Calculated properties

With r2SCAN, we obtain for an In atom (bonded to 5 O; 3.88 Å from the defect) at an O vacancy holding one H (charge +1; as H on metal; the missing O was bonded to 3 Ga and 1 Zn; nearest metals Ga at 2.1 Å, Zn at 2.2 Å, Ga at 2.4 Å, Ga at 2.5 Å and Ga at 3.1 Å) in low-density amorphous structure of InGaZnO₄ at 5.53 grams per cubic centimetre (remark: not checked against measurements; a learned potential made the glass; the structure isn't a minimum in HSE06; without the cell's charged background, about 0.2 eV higher per unit of positive charge; with the core hole its sign may differ) an initial-state In 1s binding-energy shift (relative to its element's mean in the defect-free film) of -0.10 eV and an initial-state In 1s binding-energy shift (relative to the same atom without the defect) of 0.29 eV.